Formula; Symmetry; Case; Theory; Remark; Result
NH₂NH adsorbate on the Mo(110) slab with a pre-existing adlayer of 2.3 Cp rings/nm²; -; 1.75 nm² surface supercell; RPBE//rev-vdW-DF2; "the same calculation in rev-vdW-DF2 missed its lab check on clean surfaces; the clean surface's cell may differ in width"; coverage-induced change in adsorption energy from the clean surface (positive if weaker) 0.56 eV
cleavage of the Si–O bond of Si(OH)₃-OH by HF in the presence of H₃O⁺ in water; -; explicit solvation by 3 extra waters, 1 molar etchant in preassociated form, associative channel; PBE0-D3(BJ)/SMD//B3LYP-D4; this method missed its lab check; "effective activation Gibbs energy at 25 °C (maximum rise above the lowest preceding minimum, reactants included) 61.9 kJ mol⁻¹; lg(k/s⁻¹) per bond from Eyring theory at 25 °C and c(preassociated etchant) = 1 mol/L 1.9"
gas-phase dissociative ionization e⁻ + MoO(Me-amd) → MoO + Me-amd⁺ (rearranged) + 2 e⁻; -; Me-amd: N,N'-dimethylacetamidinato; ωB97M-V//ωB97X-D3(BJ); not checked against measurements; 0 K thermochemical threshold energy 12.78 eV
diamond cubic Si; Fd-3m; interstitial Hf, net spin 2 μB at charge +2 and 3 μB at charge +1; r2SCAN meta-GGA; "the spin is unsure; such energies were too low in their lab check"; "vertical transition energy for radiative electron capture, initial charge state +2 0.62 eV; vertical absorption energy for exciting an electron from the defect at charge +1 to the conduction band 0.76 eV; vertical valence-band-to-defect transition energy, initial charge +2 0.15 eV"